First-principles data

compound & symmetry & theory & result \\
\hline
Pd$_{3}$IrCo$_{12}$ & #187 & DFT-PBEsol & crystal density 10.88 g/cm^3; mean distance to the closest neighbouring atom 2.455 Å; a-axis lattice constant 5.143 Å; length of lattice vector c 8.121 Å; mean nearest-neighbour (NN) distance of iridium for a coordination number of 12 2.583 Å; mean nearest-neighbour (NN) distance of palladium for a coordination number of 12 2.592 Å \\
GaAl5Sb2As4 & Pmm2 & DFT-r2SCAN & crystal density 4.159 g/cm^3; mean distance to the closest neighbouring atom 2.491 Å; a-axis lattice constant 4.129 Å; b lattice parameter 12.40 Å; length of lattice vector c 5.832 Å; mean nearest-neighbour (NN) distance of arsenic for a coordination number of 4 2.476 Å \\
NaLaSn$_{2}$O$_{6}$ & #121 & DFT-r2SCAN & crystal density 6.381 g/cm^3; mean nearest-neighbour (NN) distance of tin for a coordination number of 6 2.049 Å \\
Mg$_{4}$I$_{5}$Br$_{3}$ & #8 & PBE+D3(BJ) & crystal density 4.322 g/cm^3; mean distance to the closest neighbouring atom 2.780 Å; a-axis lattice constant 13.84 Å; b lattice parameter 8.037 Å; length of lattice vector c 6.713 Å; angle β between the conventional lattice vectors a and c 91.75 degrees \\
AlGa$_{3}$N$_{4}$ & #156 & DFT-PBEsol & crystal density 5.444 g/cm^3; mean distance to the closest neighbouring atom 1.924 Å; a-axis lattice constant 3.164 Å; length of lattice vector c 10.28 Å; mean nearest-neighbour (NN) distance of aluminum for a coordination number of 4 1.910 Å; mean nearest-neighbour (NN) distance of gallium for a coordination number of 4 1.942 Å \\
In$_{3}$Al$_{2}$GaN$_{6}$ & #157 & DFT-PBE & crystal density 5.673 g/cm^3; mean distance to the closest neighbouring atom 1.976 Å; a-axis lattice constant 5.815 Å; length of lattice vector c 5.519 Å; mean nearest-neighbour (NN) distance of gallium for a coordination number of 4 2.045 Å; mean nearest-neighbour (NN) distance of aluminum for a coordination number of 4 1.961 Å \\
In$_{8}$P$_{3}$NAs$_{4}$ & #160 & DFT-PBEsol & crystal density 5.438 g/cm^3; mean distance to the closest neighbouring atom 2.454 Å; a-axis lattice constant 8.287 Å; length of lattice vector c 20.41 Å; mean nearest-neighbour (NN) distance of phosphorus for a coordination number of 4 2.561 Å; mean nearest-neighbour (NN) distance of nitrogen for a coordination number of 4 2.277 Å \\
InGa$_{3}$P$_{2}$Sb$_{2}$ & #42 & DFT-PBEsol & crystal density 5.143 g/cm^3; mean distance to the closest neighbouring atom 2.480 Å; a-axis lattice constant 8.269 Å; b lattice parameter 8.338 Å; length of lattice vector c 11.79 Å; mean nearest-neighbour (NN) distance of indium for a coordination number of 4 2.666 Å \\
Sr$_{2}$HfSnO$_{6}$ & #53 & DFT-PBEsol & crystal density 7.060 g/cm^3; mean distance to the closest neighbouring atom 2.151 Å; a-axis lattice constant 5.746 Å; b lattice parameter 8.056 Å; length of lattice vector c 5.776 Å; mean nearest-neighbour (NN) distance of tin for a coordination number of 6 2.066 Å \\
ScGaAl$_{2}$O$_{6}$ & #146 & DFT (LDA) & crystal density 4.702 g/cm^3; mean distance to the closest neighbouring atom 1.887 Å; a-axis lattice constant 4.918 Å; length of lattice vector c 13.38 Å; mean nearest-neighbour (NN) distance of gallium for a coordination number of 6 2.009 Å; mean nearest-neighbour (NN) distance of scandium for a coordination number of 6 2.091 Å \\
Cs$_{6}$ZnSe$_{4}$ & #186 & DFT-PBE & crystal density 4.192 g/cm^3; mean distance to the closest neighbouring atom 3.147 Å; a-axis lattice constant 11.06 Å; length of lattice vector c 8.820 Å; mean nearest-neighbour (NN) distance of cesium for a coordination number of 9 3.890 Å \\
Si$_{2}$Ge$_{3}$C$_{3}$ & #160 & DFT-PBE & crystal density 4.564 g/cm^3; mean distance to the closest neighbouring atom 2.037 Å; a-axis lattice constant 6.810 Å; length of lattice vector c 8.426 Å; mean nearest-neighbour (NN) distance of silicon for a coordination number of 4 2.138 Å; mean nearest-neighbour (NN) distance of germanium for a coordination number of 4 2.118 Å \\